First-principles data

Q: What does RPBE ΔSCF on r2SCAN+rVV10 geometries give for a surface Co atom (bonded to 9 Co, and to I of the adsorbate; level with the adsorbate-free surface's top heavy atom; one of 10 alike) beside reacted SiI4 (split into Si (on Co) and 4 × I (on Co)) on bare Co(0001) slab (surface coverage 1.19 nm⁻²) (remark: its lab check passed, but had no case like this; its calibration, in a metal, may not carry over; other products may be lower; about the mean of a spin-split line)?
A: The Co 2p3/2 binding energy (referenced to the Fermi level, calibrated to one measured line) is 778.11 eV.